First-principles data

When PbCuPr in P63/mmc is calculated with r²SCAN, the DOS at the Fermi level (SOC included) is 0.25 per eV per atom. We ran r²SCAN on AlPt3Sr2Si4 in P-4m2 and found that its DOS at the Fermi level (SOC included) is 0.35 per eV per atom. When AlZn3Pt2 in Fd-3m is calculated with r²SCAN, the DOS at the Fermi level (SOC included) is 0.30 per eV per atom and the SOC-corrected cohesive energy is 3.65 eV per atom. We ran r²SCAN on Sn3Ca2Sr5N2 in Cmmm and found that its DOS at the Fermi level (SOC included) is 0.18 per eV per atom. We ran r²SCAN on Ti3IrO in I4/mcm and found that its DOS at the Fermi level (SOC included) is 0.56 per eV per atom and its SOC-corrected cohesive energy is 6.23 eV per atom. When AlTaRu2 in P4/mmm is calculated with r²SCAN, the DOS at the Fermi level (SOC included) is 0.09 per eV per atom and the SOC-corrected cohesive energy is 6.59 eV per atom. We ran r²SCAN on SnGa3Pt2Ba2 in Cm and found that its DOS at the Fermi level (SOC included) is 0.51 per eV per atom. When InPt2Ge in Pbcm is calculated with r²SCAN, the DOS at the Fermi level (SOC included) is 0.35 per eV per atom. We ran r2SCAN+rVV10 on Y5Sb2P in Pnma and found that its DOS at the Fermi level (SOC included) is 0.52 per eV per atom. We ran r²SCAN on Al3CuRh2Zr2Hf in Amm2 and found that its DOS at the Fermi level (SOC included) is 0.28 per eV per atom and its SOC-corrected cohesive energy is 5.48 eV per atom. When NiCoHf2 in P4/mmm is calculated with r²SCAN, the DOS at the Fermi level (SOC included) is 0.68 per eV per atom and the SOC-corrected cohesive energy is 5.70 eV per atom. We ran r²SCAN on GaPt5Si in P4/mmm and found that its DOS at the Fermi level (SOC included) is 0.48 per eV per atom. We ran r²SCAN on CoPt7 in Fm-3m and found that its DOS at the Fermi level (SOC included) is 0.96 per eV per atom and its SOC-corrected cohesive energy is 5.16 eV per atom. When SnPd3Sc2 in P-3m1 is calculated with r²SCAN, the DOS at the Fermi level (SOC included) is 0.48 per eV per atom. When HfTiRh in I4mm is calculated with r²SCAN, the DOS at the Fermi level (SOC included) is 0.57 per eV per atom and the SOC-corrected cohesive energy is 5.94 eV per atom. We ran r²SCAN on Pt7ZrGe2 in I4/mmm and found that its DOS at the Fermi level (SOC included) is 0.26 per eV per atom.